According to DFT (PBEsol), a sheet of In₂Bi₂Sb₂Te₉ has an a of 4.274 Å, a b of 11.28 Å and a thickness t measured between outermost atomic centres of 7.360 Å.

According to r2SCAN meta-GGA, the S_O defect (site 4 of 4) in Nb₂ScYO₈ (space group C2) (1/16 substitution) has an a of 7.103 Å, a b of 10.97 Å, a c of 5.117 Å, an average distance from the dopant site to its nearest neighbor of 2.349 Å and a per-atom volume change ΔV/V0 of 5.178 %.

At the rVV10 level, the Cd_Bi defect (site 4 of 4) in Bi₄STe₅ (space group P1) (1/12 substitution) shows an a of 4.424 Å, a b of 7.628 Å, a c of 10.44 Å, a mean distance between the dopant and its 6 nearest neighbours of 3.106 Å and a per-atom volume change ΔV/V0 of -1.919 %.

According to r2SCAN meta-GGA, AlGaNSb (space group Cc) has an a of 7.501 Å, a b of 7.493 Å and a c of 6.283 Å.

At the DFT (PBEsol) level, a (001) film of AuCsTe (with a thickness of about 14 Å) shows an a of 5.393 Å, a b of 5.888 Å, a mean distance to the closest neighbouring atom of 2.981 Å and a thickness t measured between outermost atomic centres of 11.58 Å.

At the r2SCAN meta-GGA level, the Si_P defect in TiBaP₂S₈ (space group P3̄) (1/6 substitution) shows an a of 5.979 Å, a c of 8.621 Å, a mean distance between the dopant and its 4 nearest neighbours of 2.117 Å and a per-atom volume change ΔV/V0 of 0.172 %.

According to r2SCAN meta-GGA, Sn₄AgAuPd₂ (space group P2/m) has an a of 5.633 Å, a b of 4.199 Å and a c of 7.234 Å.

At the HSE06 hybrid DFT level, BiCuO₃ (space group P2₁/c) shows an a of 6.301 Å, a b of 5.190 Å, a c of 8.774 Å, a ρ of 7.608 g/cm³, a mean distance to the closest neighbouring atom of 1.882 Å and an interaxial angle β in the conventional cell of 102.8 deg.

According to DFT (PBEsol), the Rh_Nb defect in L12 Ru₃Nb (1/8 substitution) has an a of 3.843 Å, a mean distance between the dopant and its 12 nearest neighbours of 2.670 Å and a per-atom volume change ΔV/V0 of -0.676 %.

At the DFT (PBEsol) level, ZnMg₂O₃ (space group P2/m) shows an a of 5.181 Å, a b of 2.996 Å, a c of 7.327 Å, a ρ of 4.731 g/cm³, a mean distance to the closest neighbouring atom of 2.103 Å and an interaxial angle β in the conventional cell of 90.04 deg.

According to r2SCAN meta-GGA, the Ga_Al defect in AlAuLu (space group P31m) (1/9 substitution) has an a of 7.135 Å, a c of 4.038 Å, a mean distance between the dopant and its 12 nearest neighbours of 3.027 Å and a per-atom volume change ΔV/V0 of -0.086 %.

At the r²SCAN+D3(BJ) level, Ge substituting for Ga (site 4 of 7) in Ga7AlSe7S (space group P3m1) (1 in 21) shows an a of 3.739 Å, a c of 32.07 Å, a mean distance between the dopant and its 4 nearest neighbours of 2.532 Å and a per-atom volume change ΔV/V0 of 0.327 %.

At the DFT (PBEsol) level, the Se_S defect in HgAuRbS₂ (space group P1̄) (1/12 substitution) shows an a of 5.763 Å, a b of 6.908 Å, a c of 7.259 Å, an average distance from the dopant site to its nearest neighbor of 2.407 Å and a per-atom volume change ΔV/V0 of 0.787 %.

At the r2SCAN meta-GGA level, HgCd₃Se₂Te₂ (space group Amm2) shows an a of 4.504 Å, a b of 9.001 Å and a c of 12.66 Å.

According to HSE06 hybrid DFT, the Zn_Mg defect (4-fold site) in Mg₃BN₃ (space group P6₃/mmc) (4.17% Zn-doped) has an a of 3.531 Å, a c of 16.00 Å, a mean distance between the dopant and its 4 nearest neighbours of 2.093 Å and a per-atom volume change ΔV/V0 of -0.246 %.

At the r2SCAN meta-GGA level, the Pb_Cu defect in T′-CuLa₂O₄ (1/5 substitution) shows an a of 4.060 Å, a c of 12.55 Å, a mean distance between the dopant and its 4 nearest neighbours of 2.334 Å and a per-atom volume change ΔV/V0 of 2.833 %.

According to HSE06 hybrid DFT, the Pd_Sn defect in SnSr₂O₄ (space group P4₂/ncm) (1/4 substitution) has an a of 5.713 Å, a c of 12.46 Å, a mean distance between the dopant and its 6 nearest neighbours of 2.000 Å and a per-atom volume change ΔV/V0 of -2.065 %.

At the r2SCAN meta-GGA level, Al₂Ni₃Ca (space group P6/mmm) shows an a of 5.249 Å and a c of 3.743 Å.

According to HSE06 hybrid DFT, the Se_S defect in KRbS (space group Pnma) (1/8 substitution) has an a of 8.338 Å, a b of 5.023 Å, a c of 9.550 Å, a mean distance between the dopant and its 9 nearest neighbours of 3.439 Å and a per-atom volume change ΔV/V0 of 1.418 %.

At the r2SCAN meta-GGA level, the Au_Hf defect (6-fold site) in Hf₃Ge₂ (space group P4/mbm) (1/18 substitution) shows an a of 7.114 Å, a c of 3.705 Å, a mean distance between the dopant and its 6 nearest neighbours of 2.813 Å and a per-atom volume change ΔV/V0 of -0.017 %.

At the r2SCAN meta-GGA level, Ti2MnRh2CuGa2 (space group P-4m2) shows an a of 4.211 Å and a c of 6.068 Å.

At the r2SCAN meta-GGA level, IrSc₆Sb₂ (space group P6̄2m) shows an a of 7.677 Å, a c of 3.941 Å, a ρ of 5.823 g/cm³, a mean distance to the closest neighbouring atom of 2.855 Å and a closest atom–atom distance of 2.695 Å.

According to r2SCAN meta-GGA, the N_O defect (site 1 of 4) in TiW₂HfO₈ (space group Imm2) (3.12% N-doped) has an a of 6.749 Å, a b of 6.771 Å, a c of 5.981 Å, a mean distance between the dopant and its 3 nearest neighbours of 2.012 Å and a per-atom volume change ΔV/V0 of 0.089 %.

According to r2SCAN meta-GGA, the In_Pd defect (5-fold site) in PtPd₃Y₂Ge₄ (space group C222) (1/9 substitution) has an a of 6.010 Å, a b of 6.024 Å, a c of 10.37 Å, a mean distance between the dopant and its 5 nearest neighbours of 2.694 Å and a per-atom volume change ΔV/V0 of 2.563 %.